DFT results

Crystal	Space group	System	observed	Functional	Remark	Result
Li2HgGeS2Se2	C2	-	-	PBEsol	doubtful	ε(0) 11.3
SrGeSn2O6	Imm2	-	-	PBEsol	doubtful: this method may have relaxed the cell to another structure than the given one	atomic volume 13.0 Å³ per atom
In4As2PSb	I-4	+2% biaxial strain in the (001) plane, other dimensions held	-	PET-MAD-S 1.6 (machine-learned potential)	-	lowest ω_opt(Γ) (< 0 if imaginary) 56.16 cm⁻¹
orthorhombic chromium monoboride	-	[001]–[010] shear strain: +0.75%	-	r2SCAN	-	near-Fermi-level density of states (DOS, window half-width ≈ 0.2 eV) 0.605 states/eV per atom; Fermi-surface average of vF 3.615 10⁵ m/s; energy difference ΔE with respect to the unstrained lattice 0.340 meV per atom; tangential stress 1.787 GPa
TaIr	Cmcm	-	-	rev-vdW-DF2	-	ΔHf -0.59 eV atom⁻¹
Ti2SiPTe2	P-4m2	-	-	SCAN	doubtful: it includes the strain energy of another functional's geometry	ΔHf -0.75 eV atom⁻¹
NbMo5Ir2	P-4m2	-	-	rVV10	-	near-Fermi-level density of states (DOS, window half-width ≈ 0.2 eV) 1.161 states/eV per atom
delafossite YCuO2	R-3m	-	a = 3.533, c = 17.136 Å (delafossite)	HSE06	-	a 3.522 Å; cell parameter along the c axis 17.12 Å; density 4.997 g/cm^3; mean nearest-neighbor separation 1.938 Å